[r²SCAN+rVV10] Be₂V₂O₇ in P1̄: calculated density = 3.79 g/cm^3, decomposition energy ΔE_d (compound minus competing phases) = 76 meV atom⁻¹, atomization energy per atom = 6.04 eV atom⁻¹
[DFT (r2SCAN)] Fe₁₂Rh₁₆Ga₃ in Fm3̄m: calculated density = 9.90 g/cm^3, decomposition energy ΔE_d (compound minus competing phases) = 38 meV atom⁻¹, atomization energy per atom = 5.20 eV atom⁻¹, N(E_F) = 0.42 per eV per atom
[DFT (r2SCAN)] AgCuO₂ in C2/m: calculated density = 6.79 g/cm^3, decomposition energy ΔE_d (compound minus competing phases) = 34 meV atom⁻¹, atomization energy per atom = 3.59 eV atom⁻¹, N(E_F) = 0.19 per eV per atom
[HSE06+D3] Lu₂Mg₂NiCuBi₄ in R3m: calculated density = 9.77 g/cm^3, decomposition energy ΔE_d (compound minus competing phases) = 20 meV atom⁻¹
[DFT (r2SCAN)] Hf₂SnSi in Pmma: calculated density = 10.64 g/cm^3, decomposition energy ΔE_d (compound minus competing phases) = 179 meV atom⁻¹, atomization energy per atom = 5.64 eV atom⁻¹, N(E_F) = 0.37 per eV per atom
[DFT (r2SCAN)] Mg8NbSb3N12 in P2: calculated density = 5.33 g/cm^3, decomposition energy ΔE_d (compound minus competing phases) = 26 meV atom⁻¹, atomization energy per atom = 4.23 eV atom⁻¹
[r²SCAN+rVV10] Mo2SiSe2S4 in Cmm2: calculated density = 4.02 g/cm^3, decomposition energy ΔE_d (compound minus competing phases) = 44 meV atom⁻¹, atomization energy per atom = 4.63 eV atom⁻¹
[r²SCAN+D4] TiVO₄F·H₂O in P1: calculated density = 3.25 g/cm^3, decomposition energy ΔE_d (compound minus competing phases) = 85 meV atom⁻¹
[DFT (r2SCAN)] Ta₅W₄C₁₀ in P1̄: calculated density = 13.70 g/cm^3, decomposition energy ΔE_d (compound minus competing phases) = 247 meV atom⁻¹, atomization energy per atom = 7.95 eV atom⁻¹, N(E_F) = 0.23 per eV per atom
[r²SCAN+rVV10] Zn₃BeTe₄ in P4̄3m: calculated density = 5.58 g/cm^3, decomposition energy ΔE_d (compound minus competing phases) = 12 meV atom⁻¹, atomization energy per atom = 2.87 eV atom⁻¹
[DFT (r2SCAN)] Zr₃Pb₂B₄ in P6̄m2: calculated density = 8.74 g/cm^3, decomposition energy ΔE_d (compound minus competing phases) = 74 meV atom⁻¹, atomization energy per atom = 5.99 eV atom⁻¹, N(E_F) = 0.31 per eV per atom
[DFT (r2SCAN)] Ta₃C₂ in P6₃mc: calculated density = 14.76 g/cm^3, decomposition energy ΔE_d (compound minus competing phases) = 50 meV atom⁻¹, atomization energy per atom = 8.48 eV atom⁻¹, N(E_F) = 0.36 per eV per atom
[DFT (r2SCAN)] AgCu₃I₄ in Pmn2₁: calculated density = 5.74 g/cm^3, decomposition energy ΔE_d (compound minus competing phases) = 23 meV atom⁻¹, atomization energy per atom = 2.66 eV atom⁻¹
[r²SCAN+rVV10] Hg3Cd2Be5Te10 in I-42d: calculated density = 6.43 g/cm^3, decomposition energy ΔE_d (compound minus competing phases) = 15 meV atom⁻¹, atomization energy per atom = 2.84 eV atom⁻¹
[DFT (r2SCAN)] Rb₂WSiN₄ in F4̄3m: calculated density = 5.25 g/cm^3, atomization energy per atom = 5.05 eV atom⁻¹
[DFT (r2SCAN)] ReAlSi in Cmcm: calculated density = 9.93 g/cm^3, atomization energy per atom = 5.74 eV atom⁻¹
[DFT (r2SCAN)] Ba₂Nb₇O₈Cl₂ in I4/mmm: calculated density = 6.35 g/cm^3, decomposition energy ΔE_d (compound minus competing phases) = 75 meV atom⁻¹, atomization energy per atom = 6.32 eV atom⁻¹, N(E_F) = 0.23 per eV per atom
[r²SCAN+rVV10] HgZn₃S₄ in P4̄3m: calculated density = 5.25 g/cm^3, decomposition energy ΔE_d (compound minus competing phases) = 27 meV atom⁻¹, atomization energy per atom = 3.03 eV atom⁻¹
[DFT (r2SCAN)] Sr₆Ta₅O₁₈ in R3̄: calculated density = 7.40 g/cm^3, decomposition energy ΔE_d (compound minus competing phases) = 11 meV atom⁻¹, atomization energy per atom = 6.80 eV atom⁻¹, N(E_F) = 0.11 per eV per atom
[DFT (r2SCAN)] GaAl₁₂ in R3̄: calculated density = 3.14 g/cm^3, decomposition energy ΔE_d (compound minus competing phases) = 15 meV atom⁻¹, atomization energy per atom = 3.52 eV atom⁻¹, N(E_F) = 0.37 per eV per atom
[DFT (r2SCAN)] CoAl₂ in Fm3̄m: calculated density = 4.24 g/cm^3, decomposition energy ΔE_d (compound minus competing phases) = 251 meV atom⁻¹, atomization energy per atom = 4.16 eV atom⁻¹, N(E_F) = 0.63 per eV per atom
[hybrid DFT (HSE06)] Sr₄Bi₃Mn₇AlO₂₄ in R3: calculated density = 6.82 g/cm^3, decomposition energy ΔE_d (compound minus competing phases) = 115 meV atom⁻¹
[DFT (r2SCAN)] CuSi₂P₃ in Imm2: calculated density = 3.30 g/cm^3, decomposition energy ΔE_d (compound minus competing phases) = 5 meV atom⁻¹, atomization energy per atom = 4.17 eV atom⁻¹, N(E_F) = 0.05 per eV per atom
[r²SCAN+rVV10] Rb₂ZnSe₂ in Ibam: calculated density = 4.14 g/cm^3, decomposition energy ΔE_d (compound minus competing phases) = -48 meV atom⁻¹, atomization energy per atom = 2.96 eV atom⁻¹